Simulation summary

When In3Al2P3As2 (Imm2) is calculated with r²SCAN, the V/N is 24.5 Å^3/atom.
When Na2ScO6Cl (R-3) is calculated with optB88-vdW, the formation energy is -1.26 eV atom⁻¹.
When Ir4PdAuZn6 (I4/mmm) is calculated with r2SCAN+D3(BJ)-ATM+SOC, the DOS near E_F (about ±0.4 eV) is 0.451 states/eV per atom.
When LaGaGe (P6/mmm) is calculated with GGA-PBEsol, the V/N is 22.8 Å^3/atom.
We ran r²SCAN on Li2TlAsBr6 (R-3) and found that its m_h* (harmonic average over directions) is 0.616 m0.
We ran LDA on NiCu2In (P4/mmm) and found that its V/N is 12.7 Å^3/atom.
We ran GAM on PbSnSSe (P2/m) (ε_[100] = -0.5%, uniaxial) and found that its calculated electronic band gap is 0.32 eV.
We ran HSE06 on SrHfPt2 (P4/mmm) and found that its lowest q = 0 optical phonon frequency ν_opt (minus sign if imaginary) is 69.35 cm⁻¹.